First-principles data

Q: What does optB88-vdW//rev-vdW-DF2 give for the reaction Rh(MeCp)(chd)(g) + 5/4 HCHO(g) → Rh(s) + 2 C6H6(g) + 5/4 CO(g) + 11/4 H2(g) (chd: 1,3-cyclohexadiene) (remark: this method missed its lab check, putting depositions too far uphill)?
A: The electronic reaction energy is -0.08 eV, the reaction free energy with each gas at 1 bar (200 °C) is -2.91 eV, the reaction free energy with each gas at 1 bar (300 °C) is -3.39 eV and the reaction free energy with each gas at 1 bar (400 °C) is -3.87 eV.

Q: What does transition-state theory on r2SCAN+rVV10 (no better than guessing on published processes) give for the initial uptake of tetrakis(dimethylamido)hafnium after the inhibitor aniline (100 Pa; a layer with a one-molecule gap in each cell wherever it stays) on uncovered W(110) compared with hydroxyl-covered monoclinic ZrO$_2$($\bar{1}$11), bridging OH density 4.5 nm⁻² (10 Pa precursor partial pressure) (remark: this method missed its lab check on sticking probabilities; first steps on ideal surfaces, not a film's selectivity; this approach missed its lab check on selectivity; uptake on W(110) may be too high)?
A: The log10 of the uptake rate on W(110) over that on ZrO2 (150 °C) is 0.0.

Task: estimate the HSE06 on r2SCAN geometries result for a Ga atom (neighbours O at 1.82, 1.85, 1.89 and 1.90 Å; nearest metal In at 3.02 Å; 4.72 Å from the defect) at an O vacancy (charge +1; the missing O was bonded to 2 In and 1 Zn; nearest metals In at 2.1 Å, Zn at 2.5 Å, In at 2.5 Å, Ga at 3.1 Å and Ga at 3.6 Å) in low-density amorphous InGaZnO$_4$ (4.75 g/cm³) (remark: a learned potential made the glass; this form is never the stable one in HSE06).
Answer: net s spin on the atom (in its PAW sphere) 0.003 electrons, net p spin on the atom (in its PAW sphere) 0.002 electrons and net d spin on the atom (in its PAW sphere) 0.001 electrons

Task: estimate the HSE06 result for a F atom occupying an O lattice site neighboring an Al atom occupying a Si lattice site in alpha-quartz SiO$_2$ (charge +1, spin 1/2, about C1 symmetry, nucleus: O with 1 Si at 1.63 Å and 1 Al at 1.70 Å, 2.62 Å from the atom with the most spin) (remark: HSE06, which gave the structure, may spread the hole too far).
Answer: isotropic ¹⁷O hyperfine coupling a -21.5 MHz, axial ¹⁷O hyperfine coupling b (A∥ = a + 2b) -54.8 MHz, quadrupole coupling eQVzz/h of ¹⁷O 6.15 MHz, field-gradient asymmetry η 0.50, net spin on the atom (in its Voronoi cell) 0.338 electrons and net s spin on the atom (in its PAW sphere) 0.005 electrons

Task: estimate the r2SCAN+rVV10 result for a surface O atom (bonded to 2 Hf, and to Al of the adsorbate; 1.6 Å below the adsorbate-free surface's top heavy atom) beside intact adsorbed AlCl3 on amorphous HfO2 with 6.7 OH per nm² (coverage 0.84 per nm²) (remark: one small patch, and a learned potential made the glass; a bond of the surface opens).
Answer: shortest bond length O-Hf 2.11 Å, longest bond length O-Hf 2.20 Å and bond length O-Al (to the adsorbate) 1.75 Å

Task: estimate the r2SCAN+rVV10 on rescaled rev-vdW-DF2 geometries result for outward nitrogen transport at the (111)-oriented molybdenum surface (areal density 1.9 N atoms/nm², from the strongest binding site no more than 2.15 Å below the surface to the strongest one on it).
Answer: overall barrier (without zero-point energy) 1.44 eV

Task: estimate the scalar-relativistic Hartree-Fock result for an isolated neutral Tc–I atom pair (lowest potential curve found, separated-atom asymptote set to zero) (remark: not checked against measurements).
Answer: interaction energy (2.4 Å apart) -1.590 eV

Task: estimate the CCSD(T)//ωB97X-D3(BJ) result for the gas-phase dissociative ionization e⁻ + InCl2(NMe2) → InCl(NMe2) + Cl⁺ + 2 e⁻ (remark: not checked against measurements).
Answer: thermochemical threshold energy at 0 K 16.65 eV